| Formula | Space group | Functional | Remark | Mean electron mass [m_e] |
|---|---|---|---|---|
| LiCaP | P-6m2 | LDA+SOC | - | 0.63 |
| Ga2Na2Se3Te | C2, No. 5 | DFT (PBEsol) | - | 0.20 |
| Ni2Ge3O8 | C2/m | r2SCAN meta-GGA | - | 1.14 |
| Sn3S4Se2 | Cm | DFT-LDA | doubtful | 0.30 |
| SnRhZrLi | F-43m, No. 216 | WC | - | 2.64 |
| LiCsSeO4 | F-43m, No. 216 | LAK | - | 0.57 |
| ThLi2GeSe3S | Pm, No. 6 | DFT (PBEsol) | - | 0.71 |
| GaIn3Sc3N7 | R3m, No. 160 | DFT-LDA | - | 0.29 |
| Sn2PtS6 | P-31m | r2SCAN meta-GGA | - | 0.70 |
| InSb3STe2Se3 | Cm, No. 8 | r2SCAN-L | - | 0.29 |
| CdK2GeO4 | I-4, No. 82 | vdW-DF-C09 | - | 0.39 |
| Ge3S5Se | Cm | r2SCAN+D3(BJ) | doubtful | 0.35 |
| NbCsNa2O4 | I-42m, No. 121 | r2SCAN meta-GGA | - | 0.63 |
| CsLuO2 | R-3m | r2SCAN meta-GGA | - | 0.45 |
| AlGaMgS3Te | P1, No. 1 | PBEsol+D3 | - | 0.42 |
| Ga2InSc2N5 | C2/m, No. 12 | r2SCAN meta-GGA | - | 0.59 |
| AlLaBr6 | Fm-3m, No. 225 | PBEsol+SOC | - | 0.46 |
| Si9Ge3N16 | P1 | r2SCAN meta-GGA | - | 0.50 |
| TlYGeBr6 | P312, No. 149 | DFT-LDA | - | 0.83 |
| Na2LaBiTe4 | P2/m | HSE06 hybrid DFT | doubtful | 0.24 |
| HgCsF | P4/nmm, No. 129 | DFT (PBEsol) | - | 0.20 |
| LaInS2 | R-3m | TM | - | 1.13 |
| BiLi2RbBr6 | R-3, No. 148 | DFT (PBEsol) | - | 0.71 |
| BiAuO2 | C2/m, No. 12 | r2SCAN meta-GGA | - | 0.33 |
| SnCs2Cl3I | I4mm, No. 107 | DFT (PBEsol) | - | 0.24 |
| HgCa2O2Cl2 | C2/m, No. 12 | DFT-LDA | - | 0.54 |
| Sr3BaH4As4 | Imm2, No. 44 | r2SCAN meta-GGA | - | 0.55 |
| Mg2Ba2P2O | I4/mmm, No. 139 | mBEEF | - | 0.29 |
| Li2SiF6 | P-31m | DFT (PBEsol) | - | 0.70 |
| Ag2CsBr3 | Immm, No. 71 | r2SCAN+D3(BJ)-ATM+SOC | - | 0.30 |
| In2SnSe5 | P1 | v2-sregTM | - | 0.22 |
| InAuS2 | P-4m2, No. 115 | HSE06 hybrid DFT | - | 0.06 |